First-principles data

Ru on Ni's site in amorphous Ni55W45, mean over sites by RPBE on r2SCAN geometries (remark: not checked against measurements; a learned potential made the glass; only 2 sites gave a value; sites were chosen for an easy hop of the host's atom) -> barrier to hop into a neighbouring Ni vacancy 0.19 eV
Al at an Ni site in a-Ni50Zr50, mean over sites by RPBE on r2SCAN geometries (remark: not checked against measurements; a learned potential made the glass; only 2 sites gave a value; sites were chosen for an easy hop of the host's atom) -> barrier to hop into a neighbouring Ni vacancy 0.41 eV